Simulation summary

## SiO2(101) (α-cristobalite, 4.9 single silanols/nm²), band of the O-H stretch of weakly hydrogen-bonded OH bonded to Si (the higher in wavenumber of 2 such; 2 modes per cell) at the reacting site before the step O-H* + HfCp(NMe2)3 → O-Hf(C5H5)(NMe2)2* + HNMe2, cell area 1.6 nm²
PBEsol results
remark: not checked against measurements; rough, from few k-points
I_IR per cell (in-plane, x + y): 790 km/mol

## GaAs(110) (bare), band of the symmetric C-H stretch of CH3 bonded to Si (3 modes per cell) at the reacting site after the step SiMe3(NMe2) → SiMe3* + NMe2*, cell area 1.4 nm²
PBEsol results
remark: not checked against measurements; the product may have lower forms; rough, from few k-points
I_IR per cell (in-plane, x + y): 46 km/mol

## Ru(0001) with no preadsorbed species, band of the rock of CH3 bonded to three Ru (the lower in wavenumber of 2 such; one mode per cell) at the reacting site after the step AlMe2(OiPr) → AlMe(OiPr)* + Me*, cell area 1.0 nm²
PBEsol results
remark: not checked against measurements; the product may have lower forms
infrared intensity per cell for polarization perpendicular to the surface: 0.0 km/mol

## adsorbate-free Si(001)-(2x1), band of the rock of SiH3 bonded to C (mixed with the bend of SiH bonded to C and two Si; the higher in wavenumber of 2 such; one mode per cell) at the reacting site after the step SiH4(g) → SiH3* + H* (at the two atoms of one dimer (bare Si and bare C)), cell area 2.4 nm²
PBEsol results
remark: not checked against measurements; another conformer than in r2SCAN+rVV10; the product may have lower forms
infrared intensity per cell for polarization perpendicular to the surface: 0.9 km/mol

## bare AlN(10-10), band of the antisymmetric Al-N stretch of N bonded to three Al and Hf (mixed with the Hf-N stretch of N bonded to three Al and Hf; the highest in wavenumber of 3 such; one mode per cell) at the reacting site after the step Hf(NMe2)4 → Hf(NMe2)3* + NMe2*, 0.9 nm² cell
r²SCAN+rVV10 results
remark: not checked against measurements; the product may have lower forms
infrared intensity per cell for polarization perpendicular to the surface: 43 km/mol

## β-Si3N4(0001) covered with NH2 (6.0 nm⁻²) and NH (6.0 nm⁻²), band of the twist of NH2 bonded to Hf and Si (mixed with the rock of NH2 bonded to Hf and Si; the lower in wavenumber of 2 such; one mode per cell) at the reacting site after the step N-HfCl2(NH2)* + NH3 → N-HfCl(NH2)2* + HCl (earlier: HfCl4 binds at N-H and loses Cl as HCl, then NH3 replaces the grafted group's Cl with NH2, releasing HCl), cell area 1.5 nm²
rev-vdW-DF2 results
remark: not checked against measurements; the product may have lower forms
infrared intensity per cell for polarization perpendicular to the surface: 0.0 km/mol

## bare Al(111), band of the C-H stretch of CH3 bonded to N (the lower in wavenumber of 2 such; one mode per cell) at the reacting site after the step SiMe3(NMe2) → SiMe3* + NMe2*, 1.1 nm² cell
PBEsol results
remark: not checked against measurements; the product may have lower forms
infrared intensity per cell for polarization perpendicular to the surface: 27 km/mol

## a-InGaZnO4 surface at a coverage of 6.9 OH/nm², band of the scissor of SiH2 bonded to two O (mixed with the bend of OH bonded to Ga and In; one mode per cell) at the reacting site after the step O-SiH2(NEt2)* + H2O → O-SiH2(OH)* + HNEt2 (earlier: SiH2(NEt2)2 binds at O-H and loses NEt2 as HNEt2), cell area 1.2 nm²
r²SCAN+rVV10 results
remark: not checked against measurements; one small patch, and a learned potential made the glass; the product may have lower forms
infrared intensity per cell for polarization perpendicular to the surface: 9.3 km/mol

## hydroxylated α-Al2O3(0001) (15.3 bridging OH/nm²), band of the O-H stretch of hydrogen-bonded OH bonded to two Al (one mode per cell) at the reacting site after the step O-H* + RuCp2 → O-Ru(C5H5)* + CpH, cell area 1.4 nm²
PBEsol results
remark: not checked against measurements; the product may have lower forms
infrared intensity per cell for polarization perpendicular to the surface: 0.5 km/mol

## Si0.5Ge0.5(100)-(2×1), with one H on each dimer atom, band of the rock of CH3 bonded to Si (the 3rd highest in wavenumber of 3 such; one mode per cell) at the reacting site after the step Si-H* + SiMe3(NMe2) → Si-SiMe3* + HNMe2, 1.2 nm² cell
PBEsol results
remark: not checked against measurements; one random arrangement of the alloy; the product may have lower forms
infrared intensity per cell for polarization perpendicular to the surface: 0.1 km/mol

## clean Ge(001)-2×1, band of the wag of SiH2 bonded to C and Ge (mixed with the rock of CH3 bonded to Si; Si-C stretch of CH3 bonded to Si; one mode per cell) at the reacting site after the step SiH3CH3(g) → SiH2CH3* + H* (at the two atoms of one dimer (bare Ge and bare Ge)), 2.6 nm² cell
PBEsol results
remark: not checked against measurements; the product may have lower forms
infrared intensity per cell for polarization perpendicular to the surface: 11 km/mol

## hydroxylated monoclinic HfO2(-111) slab carrying 2.3 bridging and 2.3 terminal OH groups per square nanometer, band of the symmetric Mo-F stretch of F bonded to Mo (one mode per cell) at the reacting site after the step O-MoF5* + H2O → O-MoF4(OH)* + HF (earlier: MoF6 binds at O-H and loses F as HF), cell area 1.3 nm²
PBEsol results
remark: not checked against measurements; other bonds also changed, which the equation doesn't show; the product may have lower forms
infrared intensity per cell for polarization perpendicular to the surface: 76 km/mol

## Mo(110) with no preadsorbed species, band of the up-and-down vibration of H bonded to three Mo (mixed with the in-plane vibration of H bonded to three Mo; one mode per cell) at the reacting site after the step N2H4 → NHNH2* + H* (N2H4 dissociates at a bond to H), cell area 1.1 nm²
rev-vdW-DF2 results
remark: not checked against measurements; the product may have lower forms
infrared intensity per cell for polarization perpendicular to the surface: 0.6 km/mol

## bare Ir(111), band of the skeletal bend at CH bonded to two C and Ir (mixed with the C-C stretch of CH3 bonded to C; the lower in wavenumber of 2 such; one mode per cell) at the reacting site after the step Pt(MeCp)Me3 → Pt(MeCp)Me2* + Me*, 1.0 nm² cell
r²SCAN+rVV10 results
remark: not checked against measurements; other bonds also changed, which the equation doesn't show; the product may have lower forms
infrared intensity per cell for polarization perpendicular to the surface: 0.0 km/mol